Computed values

We ran r2SCAN meta-GGA on Na5AmO6 (C2/m) and found that its average volume of sodium atoms by Bader partitioning is 8.1 Å^3, its average volume of americium atoms by Bader partitioning is 12.8 Å^3 and its average volume of oxygen atoms by Bader partitioning is 16.3 Å^3. When InZrCu<sub>2</sub> (P6<sub>3</sub>/mmc, no. 194) is calculated with r2SCAN meta-GGA, the average volume of copper atoms by Bader partitioning is 15.7 Å^3, the average volume of zirconium atoms by Bader partitioning is 15.1 Å^3 and the average volume of indium atoms by Bader partitioning is 20.3 Å^3. We ran r2SCAN meta-GGA on CdUO4 (R-3m) and found that its average volume of cadmium atoms by Bader partitioning is 13.9 Å^3, its average volume of uranium atoms by Bader partitioning is 13.6 Å^3 and its average volume of oxygen atoms by Bader partitioning is 12.0 Å^3. When LuCo3B2 (P6/mmm) is calculated with r2SCAN meta-GGA, the average volume of lutetium atoms by Bader partitioning is 12.7 Å^3, the average volume of cobalt atoms by Bader partitioning is 11.2 Å^3 and the average volume of boron atoms by Bader partitioning is 8.3 Å^3. When MnBiBa<sub>2</sub>O<sub>6</sub> (Fm-3m, no. 225) is calculated with r2SCAN+U, the average volume of barium atoms by Bader partitioning is 21.6 Å^3, the average volume of bismuth atoms by Bader partitioning is 12.9 Å^3, the average volume of manganese atoms by Bader partitioning is 7.2 Å^3 and the average volume of oxygen atoms by Bader partitioning is 12.8 Å^3. When VTaGaO<sub>6</sub> (P4<sub>2</sub>nm, no. 102) is calculated with r2SCAN+U, the average volume of gallium atoms by Bader partitioning is 6.9 Å^3, the average volume of tantalum atoms by Bader partitioning is 8.9 Å^3, the average volume of vanadium atoms by Bader partitioning is 6.9 Å^3 and the average volume of oxygen atoms by Bader partitioning is 11.9 Å^3. When CeBS3 (Pna21) is calculated with r2SCAN meta-GGA, the average volume of cerium atoms by Bader partitioning is 19.8 Å^3, the average volume of boron atoms by Bader partitioning is 4.1 Å^3 and the average volume of sulfur atoms by Bader partitioning is 26.7 Å^3. When PaRbN<sub>2</sub> (R-3m, no. 166) is calculated with r2SCAN meta-GGA, the average volume of rubidium atoms by Bader partitioning is 24.9 Å^3, the average volume of protactinium atoms by Bader partitioning is 17.6 Å^3 and the average volume of nitrogen atoms by Bader partitioning is 16.6 Å^3. When AlGa<sub>3</sub>Cu<sub>4</sub>Sc<sub>2</sub> (P-4m2, no. 115) is calculated with r2SCAN meta-GGA, the average volume of scandium atoms by Bader partitioning is 12.2 Å^3, the average volume of copper atoms by Bader partitioning is 17.5 Å^3, the average volume of gallium atoms by Bader partitioning is 17.7 Å^3 and the average volume of aluminum atoms by Bader partitioning is 8.9 Å^3. We ran r2SCAN meta-GGA on Mg2ZrIr2 (Cmmm) and found that its average volume of magnesium atoms by Bader partitioning is 10.5 Å^3, its average volume of zirconium atoms by Bader partitioning is 11.7 Å^3 and its average volume of iridium atoms by Bader partitioning is 30.1 Å^3. When Pt<sub>2</sub>Ni<sub>3</sub>La (Cmmm, no. 65) is calculated with r2SCAN meta-GGA, the average volume of lanthanum atoms by Bader partitioning is 19.4 Å^3, the average volume of nickel atoms by Bader partitioning is 11.9 Å^3 and the average volume of platinum atoms by Bader partitioning is 20.0 Å^3. When Sn<sub>2</sub>Nb<sub>4</sub>C (Pbam, no. 55) is calculated with r2SCAN meta-GGA, the average volume of niobium atoms by Bader partitioning is 16.2 Å^3, the average volume of tin atoms by Bader partitioning is 24.0 Å^3 and the average volume of carbon atoms by Bader partitioning is 11.8 Å^3. We ran r2SCAN meta-GGA on Rh5SnP (P4/mmm) and found that its average volume of rhodium atoms by Bader partitioning is 15.4 Å^3, its average volume of tin atoms by Bader partitioning is 14.2 Å^3 and its average volume of phosphorus atoms by Bader partitioning is 11.5 Å^3. When C<sub>2</sub>H<sub>9</sub>N<sub>5</sub>O<sub>7</sub> (P-1, no. 2) is calculated with r2SCAN+rVV10, the average volume of carbon atoms by Bader partitioning is 7.7 Å^3, the average volume of hydrogen atoms by Bader partitioning is 2.6 Å^3, the average volume of oxygen atoms by Bader partitioning is 14.4 Å^3 and the average volume of nitrogen atoms by Bader partitioning is 9.5 Å^3. When Ba2Bi2S5 (C2/m) is calculated with r2SCAN+rVV10, the average volume of barium atoms by Bader partitioning is 27.9 Å^3, the average volume of bismuth atoms by Bader partitioning is 22.8 Å^3 and the average volume of sulfur atoms by Bader partitioning is 33.2 Å^3. We ran r2SCAN meta-GGA on GaAuMg<sub>2</sub>La (I4mm, no. 107) and found that its average volume of lanthanum atoms by Bader partitioning is 24.8 Å^3, its average volume of magnesium atoms by Bader partitioning is 7.6 Å^3, its average volume of gold atoms by Bader partitioning is 40.1 Å^3 and its average volume of gallium atoms by Bader partitioning is 35.1 Å^3.